DFT results

| Compound | System | Method | Remark | Result |
|---|---|---|---|---|
| monoclinic hafnia | Hf self-interstitial (Hf_i), net spin moment: 1 μB for charge +1, 0 μB for charge 0, metastable defect configuration for charge 0 | HISS | such values missed their lab check | vertical emission energy if radiative (electron capture at charge +1) 0.20 eV; vertical photoionization energy (electron release from charge 0) 1.72 eV |
| hexagonal gallium(III) nitride | pair made of a substitutional Sc impurity at the Ga site and a H interstitial (Sc_Ga–H_i), net spin moment: 1 μB for charge 0, 0 μB for charge -1 | DFT (r2SCAN) | one charge is never the lowest (negative U); the pair isn't bound at some charges; such energies were too low in their lab check | vertical emission energy if radiative (electron capture at charge 0) 0.34 eV; vertical photoionization energy (electron release from charge -1) 1.92 eV; vertical emission energy if radiative (hole capture at charge -1) 0.45 eV; vertical photoionization energy (hole release from charge 0) 2.02 eV |